DFT results

compound	space group	method	remark	energy of mixing ΔE_mix (reference states: Mg2BiSbN4 and Zn2BiSbN4, both in space group I-4m2) [meV per atom]
MgZnBiSbN4	#119	revPBE	doubtful: the cell and its end members may not have kept one structure	-3.316